DFT results

CH3CH2C(O)CHCCHC(ads) → CH3CHC(O)CHCCHC(ads) + H(ads) on the Ru(0001) surface
functional: r²SCAN+rVV10//rev-vdW-DF2
remark: the same calculation in rev-vdW-DF2 missed its lab check
activation energy from the adsorbed reactant: 0.37 eV